Calculated properties

tetragonal P42/nmc Hf0.25Zr0.75O2 with Si substituting 6.25% of the cations, stress-free, one quasi-random Zr23Hf7Si2O64 cell by r2SCAN+rVV10 (remark: this method missed its lab check; a more distorted form of the stress-free polar phase is lower) → energy relative to the polar o-phase (Pca2_1) -35.7 meV per formula unit
amorphous As2Se3, reaction As-As + HF → As-F + H-As of one molecule with one As-As bond, at one 2.55 Å bond picked for a low transition state, with the attacked As bonded to 2 Se and 1 As, and the leaving As to 2 Se and 1 As at angles of 101° and 103° to the bond by r2SCAN+rVV10 (remark: barely checked against measurements; a learned potential made the glass; other bonds change too; probably about 0.2 eV too low, to judge by coupled cluster on molecules; the highest of 3 saddles) → transition-state energy relative to the gas-phase molecule and pristine glass 0.76 eV, barrier height from the molecule's lowest-energy configuration adjacent to the bond 1.22 eV
anatase TiO2 in I41/amd, Mg on Ti's site next to N on O's site, charge 0, spin 1/2, about Cs symmetry, nucleus: N with 1 O at 1.36 Å and 2 Ti at 1.95 to 2.02 Å, part of the defect and with the most spin by r2SCAN on HSE06 geometries (remark: in a test radical the isotropic part was over 25% off the all-electron value) → a_iso(¹⁴N) 44.8 MHz, ¹⁴N dipolar HFCC A_dip (A∥ = A_iso + 2A_dip) 35.8 MHz
indium zinc oxide (amorphous, 1 In per 2 Zn), In atom (bonded to 4 O and 1 H; to 5 O without the defect; 1.84 Å from the defect) at an O vacancy with one H 2.6 Å away (charge -1; as H on metal; the missing O was bonded to 2 In and 1 Zn; the metals nearest to the vacant site are Zn at 1.7 Å, In at 1.7 Å, In at 1.9 Å, In at 3.2 Å and Zn at 3.7 Å) by r2SCAN (remark: such values missed their lab check, which had only other elements; a learned potential made the glass; metals trap two of the electrons, and in HSE06 such forms are almost never as stable as charge +1) → C_Q(¹¹⁵In) -188 MHz, asymmetry parameter η of the electric field gradient tensor 0.55